DFT results

PBEsol predicts that CrMnB₈ [C2/m] has a formation energy of -0.33 eV/atom.

PBEsol predicts that VMn2Al [P42/mmc] (remark: doubtful: it includes the strain energy of another functional's geometry) has a formation energy of -0.28 eV/atom.

In the lab, BaTiO3 (P4mm) shows a formation enthalpy of -394.8 kcal/mol. SCAN predicts that cubic perovskite barium titanate has a formation energy of -3.44 eV/atom.

r2SCAN gives NbAg [Pmma] a formation energy of 0.29 eV/atom.

PBE predicts that TiTa₂Pd₅Ni₄ [I4/mmm] has a formation energy of -0.43 eV/atom.

r2SCAN predicts that Ba₂TiSnO₆ [P4/mmm] (remark: doubtful: it includes the strain energy of another functional's geometry) has a formation energy of -2.94 eV/atom.

optB88-vdW predicts that CdCoS₂ [R3m] has a formation energy of -0.42 eV/atom.

rVV10 gives Ga2TeSe [P-6m2] a formation energy of -0.42 eV/atom.

WC predicts that InAl2PAs2 [Imm2] (remark: doubtful: it includes the strain energy of another functional's geometry) has a formation energy of -0.38 eV/atom.

PBEsol predicts that YScAs₂ [P4/mmm] has a formation energy of -1.45 eV/atom.

SevenNet-0 (machine-learned potential) gives ZrTaN₂ [P4/mmm] a formation energy of -1.32 eV/atom.

PBE predicts that Mg₂Sn₂HfO₈ [C2/m] has a formation energy of -2.28 eV/atom.